Relaxed structures from a DFT study of the reaction Si3H8* → SiH3SiHSiH3* + H* on Si-terminated CoSi2(111) precovered with 9.0 Cl per nm²

They can include metastable forms and reference structures, such as a clean host or a free molecule. Learned potentials proposed many of the starting structures, and made any amorphous part.

A slab (Cl10Co36Si72), relaxed in rev-vdW-DF2 with the first 54 atoms held:
118
Lattice="11.3475 0 0 -5.6737 9.8272 0 0 0 30" pbc="T T F"
Si 0 2.184 6
Si 3.783 2.184 6
Si 7.565 2.184 6
Si -1.891 5.46 6
Si 1.891 5.46 6
Si 5.674 5.46 6
Si -3.782 8.735 6
Si 0 8.735 6
Si 3.783 8.735 6
Co 1.891 1.092 6.772
Co 5.674 1.092 6.772
Co 9.456 1.092 6.772
Co 0 4.368 6.772
Co 3.783 4.368 6.772
Co 7.565 4.368 6.772
Co -1.891 7.643 6.772
Co 1.891 7.643 6.772
Co 5.674 7.643 6.772
Si 0 0 7.544
Si 3.783 0 7.544
Si 7.565 0 7.544
Si -1.891 3.276 7.544
Si 1.891 3.276 7.544
Si 5.674 3.276 7.544
Si -3.783 6.552 7.544
Si 0 6.552 7.544
Si 3.783 6.552 7.544
Si 1.891 1.092 9.088
Si 5.674 1.092 9.088
Si 9.456 1.092 9.088
Si 0 4.368 9.088
Si 3.783 4.368 9.088
Si 7.565 4.368 9.088
Si -1.891 7.643 9.088
Si 1.891 7.643 9.088
Si 5.674 7.643 9.088
Co 0 0 9.861
Co 3.783 0 9.861
Co 7.565 0 9.861
Co -1.891 3.276 9.861
Co 1.891 3.276 9.861
Co 5.674 3.276 9.861
Co -3.783 6.552 9.861
Co 0 6.552 9.861
Co 3.783 6.552 9.861
Si 0 2.184 10.633
Si 3.783 2.184 10.633
Si 7.565 2.184 10.633
Si -1.891 5.46 10.633
Si 1.891 5.46 10.633
Si 5.674 5.46 10.633
Si -3.782 8.735 10.633
Si 0 8.735 10.633
Si 3.783 8.735 10.633
Si 0.011 0.001 12.168
Si 3.815 0 12.179
Si 5.688 3.243 12.165
Si -1.87 3.272 12.179
Si 1.913 3.285 12.175
Si -3.763 6.529 12.171
Si 0.043 6.545 12.19
Si 3.776 6.547 12.172
Si 1.895 9.803 12.184
Co 7.58 2.154 12.919
Co 5.653 5.425 12.919
Co -1.854 5.46 12.944
Co 0.006 2.192 12.968
Co 3.806 2.204 12.987
Co 1.922 5.446 13.023
Co -3.76 8.712 12.953
Co 0.013 8.722 12.982
Co 3.784 8.741 12.968
Si 1.907 1.087 13.576
Si 7.571 4.352 13.62
Si 5.673 7.626 13.584
Si 5.682 1.079 13.739
Si 9.461 1.099 13.735
Si 0.021 4.374 13.742
Si -1.872 7.637 13.727
Si 1.907 7.642 13.736
Si 3.8 4.367 13.799
Si 7.53 2.201 15.204
Si -1.901 5.451 15.214
Si 5.642 5.473 15.186
Si -0.03 2.177 15.267
Si 3.912 2.271 15.308
Si 1.97 5.458 15.329
Si 3.829 8.748 15.276
Si -3.7 8.779 15.268
Si -0.032 8.75 15.283
Co 1.953 1.16 15.794
Co 5.751 7.684 15.824
Co 7.567 4.376 15.89
Co 1.947 7.649 16.037
Co 5.708 1.063 16.063
Co 9.491 1.125 16.062
Co 0.029 4.386 16.066
Co -1.864 7.636 16.069
Co 3.935 4.452 16.274
Si 1.935 3.255 16.533
Si 7.51 6.511 16.547
Si 0.027 6.563 16.549
Si 1.912 9.817 16.534
Si 9.381 3.318 16.597
Si 0.139 0.03 16.669
Si 3.75 0.054 16.731
Si 3.943 6.704 16.788
Si 5.995 4.055 17.408
Cl 5.827 2.048 18.145
Cl 8.639 0.606 18.294
Cl -0.81 3.863 18.345
Cl -2.665 6.963 18.275
Cl 2.88 3.856 18.363
Cl 0.853 7.189 18.399
Cl 0.395 0.171 18.738
Cl 3.636 0.126 18.825
Cl 4.046 7.163 18.828
Cl 6.239 4.858 19.334
